Computed values

SrNi4In6 in I-42m by r2SCAN → imaginary part of the interband dielectric function at 3 eV 17, imaginary part of the interband dielectric function at 5 eV 6.4
Ba2In2As2P in C2/m by r2SCAN+rVV10 → imaginary part of the interband dielectric function at 3 eV 11, imaginary part of the interband dielectric function at 5 eV 7.9
Nb4InB2P in P-6m2 by r2SCAN → imaginary part of the interband dielectric function at 0.5 eV 52, imaginary part of the interband dielectric function at 0.75 eV 41, imaginary part of the interband dielectric function at 1 eV 32, imaginary part of the interband dielectric function at 1.25 eV 26, imaginary part of the interband dielectric function at 1.5 eV 24, imaginary part of the interband dielectric function at 2 eV 19
WNi9Si2 in P4/mmm by r2SCAN → imaginary part of the interband dielectric function at 3 eV 17, imaginary part of the interband dielectric function at 5 eV 8.4
Cs2NaSnSb2 in Ibam by r2SCAN+rVV10 → imaginary part of the interband dielectric function at 0.5 eV 0.06, imaginary part of the interband dielectric function at 0.75 eV 0.15, imaginary part of the interband dielectric function at 1 eV 0.26, imaginary part of the interband dielectric function at 1.25 eV 2.9, imaginary part of the interband dielectric function at 1.5 eV 11, imaginary part of the interband dielectric function at 2 eV 6.8
SrPdCd2 in Cmcm by r2SCAN → imaginary part of the interband dielectric function at 3 eV 7.4, imaginary part of the interband dielectric function at 5 eV 2.0
Y5Rh4Cu in P4/mmm by r2SCAN → imaginary part of the interband dielectric function at 3 eV 8.4, imaginary part of the interband dielectric function at 5 eV 9.5
Zr2IrPd in Amm2 by r2SCAN → imaginary part of the interband dielectric function at 0.5 eV 76, imaginary part of the interband dielectric function at 0.75 eV 50, imaginary part of the interband dielectric function at 1 eV 30, imaginary part of the interband dielectric function at 1.25 eV 26, imaginary part of the interband dielectric function at 1.5 eV 25, imaginary part of the interband dielectric function at 2 eV 21
W3Al8 in C2/m by r2SCAN → imaginary part of the interband dielectric function at 0.5 eV 7.0, imaginary part of the interband dielectric function at 0.75 eV 7.4, imaginary part of the interband dielectric function at 1 eV 9.5, imaginary part of the interband dielectric function at 1.25 eV 16, imaginary part of the interband dielectric function at 1.5 eV 14, imaginary part of the interband dielectric function at 2 eV 17
hexagonal MnNiGe in P63/mmc by r2SCAN → imaginary part of the interband dielectric function at 0.5 eV 33, imaginary part of the interband dielectric function at 0.75 eV 33, imaginary part of the interband dielectric function at 1 eV 30, imaginary part of the interband dielectric function at 1.25 eV 23, imaginary part of the interband dielectric function at 1.5 eV 22, imaginary part of the interband dielectric function at 2 eV 26
Co4ZnGa5 in P4/mmm by r2SCAN → imaginary part of the interband dielectric function at 3 eV 13, imaginary part of the interband dielectric function at 5 eV 14
La2Pd4Sb3P in P-4m2 by r2SCAN → imaginary part of the interband dielectric function at 0.5 eV 63, imaginary part of the interband dielectric function at 0.75 eV 44, imaginary part of the interband dielectric function at 1 eV 34, imaginary part of the interband dielectric function at 1.25 eV 17, imaginary part of the interband dielectric function at 1.5 eV 13, imaginary part of the interband dielectric function at 2 eV 16